a free film of layered hexagonal (P63/mmc) AlN (bare, from bulk and surface energies alone) was studied in PBEsol on r²SCAN+rVV10 geometries (remark: the same calculation in r2SCAN+rVV10 missed its lab check), where its thickness below which it is more stable than the wurtzite (P63mc) phase (at that phase's density) equals 2.0 nm.